r2SCAN run on amorphous phase of In-Ga-Zn-O with 1:1:4 cation stoichiometry, Zn atom (with a share of the trapped electrons; neighbours O at 1.99, 1.99 and 2.17 Å; nearest metal Ga at 2.51 Å; 1.54 Å from the defect) at an O vacancy (charge 0; the missing O was bonded to 1 Ga and 2 Zn; nearest metals Zn at 1.5 Å, Ga at 1.6 Å, Zn at 1.8 Å, Zn at 3.4 Å and In at 3.6 Å) (remark: a learned potential made the glass) finished: increase in s-electron count within the atomic sphere relative to the same atom without the defect = 0.06
DD-RSH-CAM run on B-ditantalum pentoxide, Er replacing Ta finished: PL band width W(300 K) for electron capture by the -1 state = 0.81 eV
B2GP-PLYP-D3(BJ)//ωB97X-D3(BJ) run on gas-phase DEA channel AgCl(NH3) + e⁻ → AgCl⁻ + NH3 (remark: not checked against measurements) finished: 0 K thermochemical limit for the reaction = -0.22 eV
HSE06 on r²SCAN+rVV10 geometries run on germanium-doped zinc blende Al0.75Sc0.25N, 6.25% of cation sites, with vacancy compensation on 2.08% of cation sites, unstressed, disorder represented by a single Al32Sc12Ge3N48 quasirandom cell (remark: not checked against measurements) finished: valence band edge relative to the wurtzite VBM, with levels aligned at the anions = 0.16 eV, conduction band edge position relative to the wurtzite conduction band edge, aligned at the anions = -0.73 eV
PBE0-D3(BJ) run on gas-phase reaction SeHMe → Se + CH4 (remark: not checked against measurements) finished: enthalpy of reaction at 298 K = 147.8 kJ/mol, ΔS_rxn at 298 K and 1 bar = 95 J/(mol K)
rev-vdW-DF2 run on conversion of adsorbed Co(CO)3(NO) and adsorbed oxygen into adsorbed Co(CO)2(NO) and adsorbed CO2 on Co(0001) (remark: this method missed its lab check; a ligand is bound by another atom than usual; only an estimate, as no saddle converged) finished: transition-state energy relative to the separately adsorbed reactants = 1.63 eV
rev-vdW-DF2 run on BMe3 adsorbed on bare Cu(111), molecularly adsorbed at 1.14 per nm² (remark: the same calculation in r2SCAN+rVV10 missed its lab check) finished: E_ads (negative for stable adsorption) = -0.35 eV
RPBE on r²SCAN geometries run on hexagonal rhenium [P6_3/mmc], shear displacement of 1/3[-1-123] across the (11-22) slip plane (remark: not checked against measurements) finished: γ_us (normal and lateral relaxation) = 2045 mJ/m²
rev-vdW-DF2 run on unmodified ruthenium (0001), ordered monolayer of the thiol C6H6S (R-SH → RS* + ½ H2, R = phenyl), surface density 4.54 molecules per nm², 2 in each cell finished: mean count of surface attachment bonds = 3 per molecule, mean bond length between adsorbate S and surface Ru = 2.31 Å
HSE06 ΔSCF on r²SCAN+rVV10 geometries run on SiO2(101) (α-cristobalite, 4.9 F nm⁻²), Cl atom (bonded to Al; one of 3 alike) of intact adsorbed AlCl3, at a coverage of 0.61/nm² (remark: its lab check passed, but had no case like this) finished: E_B(Cl 2p3/2) (adsorbate-free surface E_vac = 0, calibrated to one experimental line) = 205.13 eV
r²SCAN+rVV10//rev-vdW-DF2 run on CCCH(O)O adsorbed on Mo(321) (remark: the same calculation in rev-vdW-DF2 missed its lab check) finished: formation energy referenced to gas-phase CH4, H2O and H2 = 1.82 eV
PBE0-D3(BJ)//ωB97X-D3(BJ) run on gas-phase DEA channel Ge(SH)4 + e⁻ → Ge(SH)3⁻ + SH (remark: not checked against measurements) finished: 0 K thermochemical limit for the reaction = 0.28 eV
HSE06 run on t-phase Hf0.5Zr0.5O2 (P42/nmc) with 9.38% Ba (cation-site basis) and 4.69% compensating O vacancies (O-site basis), unstressed, disorder represented by a single Zr15Hf14Ba3O61 quasirandom cell (remark: not checked against measurements; the tetragonal cell is distorted, and is tetragonal only on average) finished: short lattice constant of the pseudocubic cell = 5.166 Å, intermediate axis length of the pseudocubic unit cell = 5.173 Å, long-axis lattice parameter of the pseudocubic cell = 5.214 Å
rev-vdW-DF2 run on substitutional As on the Ni site 4.4 Å below the Ni-terminated δ-Ni2Si(100) surface, b < a < c setting (remark: this method missed its lab check on pure metals; the clean slab may be magnetic) finished: E_f(As_Ni) vs. AsH3(g) − 3/2 H2(g) and FM solid Ni = 1.89 eV
ωB97M-V//r²SCAN+rVV10 run on amorphous Al2O3 with 7.2 OH per nm², reaction O-H* + Hf(NO3)4 → O-Hf(NO3)3* + HNO3, 1.11 nm² cell (remark: r2SCAN+rVV10 missed its lab check on barriers; one patch of a glass that a learned potential made; other bonds change too; the slab has a lower form) finished: apparent barrier (transition state vs. separated reactants) = -1.28 eV
ωB97M-V//ωB97X-D3(BJ) run on gaseous GaF(OH), name: fluoro(hydroxo)gallium finished: contribution of gallium 4s atomic orbitals to the molecular orbital holding the excess electron in the relaxed anion = 50 %, contribution of gallium 4p atomic orbitals to the molecular orbital holding the excess electron in the relaxed anion = 17 %, contribution of oxygen 2p atomic orbitals to the molecular orbital holding the excess electron in the relaxed anion = 15 %, contribution of fluorine 2p atomic orbitals to the molecular orbital holding the excess electron in the relaxed anion = 8 %, fraction of the relaxed anion's excess-electron orbital outside the occupied free-atom shells = 6 %, rms radius of the added electron's orbital at the anion equilibrium geometry = 1.8 Å
HSE06 run on gallium mononitride, Mn replacing Ga, charge -1, spin 5/2, about C3v symmetry, nucleus: N with 3 Ga at 1.90 to 1.91 Å and 1 Mn at 2.07 Å, 2.07 Å from the atom with the most spin, mean of 3 alike finished: isotropic hyperfine parameter A_iso of ¹⁴N = 1.07 MHz, ¹⁴N anisotropic hyperfine constant b (A∥ = a + 2b) = 0.32 MHz, C_Q(¹⁴N) = -1.55 MHz, EFG asymmetry (V_xx − V_yy)/V_zz = 0.08, ∫(ρ↑ − ρ↓) dV over the atom's Voronoi cell = 0.064 electrons, s-projected spin magnetization within the atom's PAW sphere = 0.002 electrons
RPBE//r²SCAN+rVV10 run on Si(100)-(2×1), with one Cl on each dimer atom, etch step (*Si)2(*SiCl)Si• + CH3F(g) → (*Si)2(*SiCl)SiF + CH3(g) (the dangling bond taking F from CH3F), 1.18 nm² cell (remark: not checked against measurements) finished: initial-state adsorption energy E_ad (negative for binding) = 0.04 eV, net energy change from isolated reactants to isolated products = -0.69 eV, relative energy of the adsorbed product state (separated reactants = 0) = -0.63 eV, desorption energy of the gas-phase product = -0.06 eV
r2SCAN run on zinc-blende GeSi [F-43m], Zn on Ge's site, ordered model, charge -2 finished: on-site IFC of Zn (isotropic) = 9.6 eV/Å²
CCSD(T)//ωB97X-D3(BJ) run on gas-phase dissociative electron attachment e⁻ + InMe(nBu) → In(nBu)⁻ + CH3 (remark: not checked against measurements) finished: 0 K thermochemical limit for the reaction = 0.85 eV
DD-PBE0 on r²SCAN geometries run on Mg atom dissolved interstitially in amorphous Si3N4, ground-state site in each structural model, averaged over models (remark: not checked against measurements; a learned potential made the glass; the guest binds to a flaw of the glass in some cells; a charge between them is left out, as it didn't stay on the guest) finished: (2+/0) CTL above the VBM = 2.27 eV
HSE06 run on aluminium nitride, Pt replacing Al, charge-state-specific ground-state geometry (remark: not checked against measurements) finished: algebraically smallest eigenvalue of P_ij, the elastic dipole tensor, in the 0 charge state (positive if the crystal expands) = 9.3 eV, intermediate principal elastic dipole component, charge 0 (sign convention: positive = expansive) = 9.3 eV, elastic dipole tensor, max. principal value (q = 0, > 0 for expansion) = 11.5 eV
r2SCAN run on amorphous phase of In-Ga-Zn-O with 4:2:3 cation stoichiometry, O atom (bonded to 2 In, 1 Ga and 1 Zn; 3.67 Å from the defect) at interstitial H (charge -1; as a hydroxyl; nearest metals Zn at 2.5 Å, Zn at 2.5 Å, In at 2.6 Å, In at 2.9 Å and In at 3.0 Å) (remark: such values missed their lab check; a learned potential made the glass; it may ionize in a larger cell; metals trap two of the electrons, and in HSE06 such forms are almost never as stable as charge +1) finished: C_Q(¹⁷O) = 2.27 MHz, electric-field-gradient (EFG) asymmetry η = 0.26
r²SCAN + dilute-defect thermodynamics run on hexagonal niobium disilicide [P6_222], Nb excess of 0.2 at.% (remark: this method missed its lab check on diffusion in compounds; a lower path may exist) finished: Q_eff (Nb vacancy, ∥ c, 300 °C), formation plus migration = 9.35 eV, total effective activation energy Q_c for diffusion parallel to the c axis by the Si antisite/vacancy defect pair at 300 °C, sum of formation and migration terms = 14.98 eV, effective E_a of diffusion by the divacancy mechanism at 300 °C, c direction, sum of formation and migration energies = 8.23 eV